Simulation summary

r²SCAN + spin-orbit coupling run on ScCoNi2Ga4 in R-3m finished: MCA constant = -0.019 MJ/m³, magnetocrystalline anisotropy (MCA) = -0.013 meV per magnetic atom
DFT (r2SCAN) run on amorphous Sb16As14Se70 finished: zero-frequency dielectric constant = 12.738
r²SCAN shifted to the HSE06 gap run on Ca6Rh5O15 in R32 finished: index of refraction n for 589 nm light = 1.82
r²SCAN+U shifted to the HSE06 gap run on CrTa2O6 in P21/c finished: direct absorption coefficient at 589 nm = 30 per μm
r²SCAN+rVV10 run on Li2S(110)/GdScO3(001) finished: dipole potential step across the interface = 0.86 eV
DFT (r2SCAN) run on FeAl2Si2 in C2/m finished: g(E_F) = 0.26 per eV per atom
DFT (r2SCAN) run on La3PdAu2Hg2In in Amm2 finished: EFG asymmetry parameter η at the Pd site = 0.03, EFG tensor eigenvalue V_zz for Au = 29.4 ×10²¹ V/m², EFG asymmetry parameter η at the Au site = 0.36
DFT (r2SCAN) run on Mg2In8Sn in P4/mmm finished: E_hull = 60 meV per atom
r²SCAN + spin-orbit coupling run on FeCo3 in P21/m finished: Fe orbital magnetic moment (spin quantization axis along [−0.03 0 1]) = 0.052 μ_B, Fe orbital magnetic moment (spin quantization axis along [1 0 0.20]) = 0.053 μ_B
DFT (r2SCAN) run on ZrAuGe2 in P4/nmm finished: modulus of the zirconium nuclear quadrupole coupling e²Qq/h = 0.326 MHz, frequency of the uppermost Zr NQR line = 0.098 MHz, EFG tensor eigenvalue V_zz for Au = 6.36 ×10²¹ V/m², EFG asymmetry parameter η at the Au site = 0.00
HSE06 + spin-orbit coupling run on BiRe2O6 in C2/c finished: intrinsic thermopower along the third most conductive direction at room temperature = -5 μV/K, intrinsic thermopower along the third most conductive direction at 600 K = 4 μV/K, intrinsic thermopower along the third most conductive direction at 900 K = 10 μV/K
DFT (r2SCAN) run on Y2Ru3Ir in P63/mmc, 193Ir Mössbauer spectrum finished: nuclear quadrupole splitting of Ir = -2.37 mm/s, EFG tensor eigenvalue V_zz for Ir = -15.3 ×10²¹ V/m², EFG asymmetry parameter η at the Ir site = 0.00
hybrid DFT (HSE06) run on CZTS in I-42m, S-site N finished: acceptor ionization energy (0/−1) = 0.51 eV, acceptor level (0/−1) below E_c = 0.65 eV
DFT (r2SCAN) run on Ca2Co2Rh2IrB4 in Fmmm finished: EFG tensor eigenvalue V_zz for Ir = 23.0 ×10²¹ V/m², EFG asymmetry parameter η at the Ir site = 0.04
GW (G0W0@r²SCAN) run on chalcopyrite silver indium selenide in I-42d finished: calculated E_g^dir = 1.05 eV, calculated E_g (with SOC) = 1.02 eV, calculated E_g^dir (with SOC) = 1.02 eV; vs observed: band gap = 1.24 eV (chalcopyrite), band gap = 1.2 eV
r²SCAN + spin-orbit coupling run on RbC8 in Fddd (remark: The undoped crystal's own electrons and holes change the coefficient by 10 μV/K or more up to 10²¹ per cm³ at 300 K, up to 10²¹ at 600 K and up to 10²¹ at 900 K, and the second set's often at heavier doping and lower temperature too. Those values, of which some even have their sign reversed, hang on the overlap, and on giving electrons and holes the same relaxation time. r2SCAN can close a real gap. HSE06 gives these bands no gap) finished: thermopower of the undoped material at room temperature assuming DOS-proportional scattering = 2 μV/K, thermopower of the undoped material at 600 K assuming DOS-proportional scattering = -5 μV/K, thermopower of the undoped material at 900 K assuming DOS-proportional scattering = -9 μV/K
HSE06 + spin-orbit coupling run on BiSb3Te6 in R-3m finished: undoped a-axis Seebeck coefficient at room temperature = 4 μV/K, undoped a-axis Seebeck coefficient at 600 K = 18 μV/K, undoped a-axis Seebeck coefficient at 900 K = 14 μV/K
r²SCAN + spin-orbit coupling run on Y3FeC4 in Immm finished: Fe orbital magnetic moment (spin quantization axis along [0 0.04 1]) = 0.061 μ_B, Fe orbital magnetic moment (spin quantization axis along [0 1 −0.01]) = 0.050 μ_B
r²SCAN+rVV10 with HSE06 band edges run on Na3As(0001) on cubic CsPbBr3(100) (remark: this method missed its lab check) finished: barrier height for holes going from Na3As to CsPbBr3 = 0.27 eV, barrier height for electrons going from CsPbBr3 to Na3As = 0.18 eV
DFT (r2SCAN) run on Hf4AuZn in P4/mmm, 197Au Mössbauer resonance finished: nuclear quadrupole splitting of Au = -2.42 mm/s, EFG tensor eigenvalue V_zz for Au = -22.8 ×10²¹ V/m², EFG asymmetry parameter η at the Au site = 0.00
r²SCAN+rVV10 run on Ba8Rh2Pt in C2/m finished: EFG tensor eigenvalue V_zz for Pt = 10.8 ×10²¹ V/m², EFG asymmetry parameter η at the Pt site = 0.96
r²SCAN shifted to the HSE06 gap run on CsF5 in P63/mmc finished: calculated excess of the optical onset over the energy gap = 0.62 eV
DFT (r2SCAN) run on La3MgIn in C2/m finished: modulus of the indium nuclear quadrupole coupling e²Qq/h = 235 MHz, frequency of the uppermost In NQR line = 38.5 MHz
r²SCAN + spin-orbit coupling run on YTiMnSi2 in I-4m2 finished: orbital moment of Ti for c-axis magnetisation = -0.017 μ_B, orbital moment of Mn for c-axis magnetisation = 0.016 μ_B, m_L(Y) with spins along the a direction = -0.006 μ_B, m_L(Ti) with spins along the a direction = -0.014 μ_B, m_L(Mn) with spins along the a direction = 0.011 μ_B
DFT (r2SCAN) run on SrAuIn4 in Cmcm finished: modulus of the gold nuclear quadrupole coupling e²Qq/h = 35.4 MHz, frequency of the uppermost Au NQR line = 18.4 MHz
DFT (r2SCAN) run on ZrTiFe2 in P4/mmm finished: mean spins by Hirshfeld partitioning (Fe) = 1.78 μB
r²SCAN+rVV10 run on Zr5Al3C(0001)/GaSb(111)A (remark: this method failed a lab check: work of separation) finished: separation work = 2.15 J m⁻²
hybrid DFT (HSE06) run on KCaMnBr6 in P-31c finished: calculated E_g = 0.63 eV
DFT (r2SCAN) run on Cs2HgF4 in I4/mmm finished: modulus of the mercury nuclear quadrupole coupling e²Qq/h = 113 MHz, frequency of the uppermost Hg NQR line = 56.4 MHz
r²SCAN + spin-orbit coupling run on VNiRhIr in Pmmm finished: orbital moment of V for c-axis magnetisation = -0.016 μ_B, orbital moment of Ni for c-axis magnetisation = 0.029 μ_B, orbital moment of Rh for c-axis magnetisation = 0.029 μ_B, orbital moment of Ir for c-axis magnetisation = 0.045 μ_B, m_L(Ni) with spins along the a direction = 0.028 μ_B
DFT (r2SCAN) run on La6IO12 in R-3 finished: net magnetization = 0.00 μB/atom
r²SCAN + spin-orbit coupling run on antimony sulfide in P21/c, free holes finished: peak τ-scaled power factor σS²/τ at 900 K = 31 ×10¹⁰ W/(m K² s)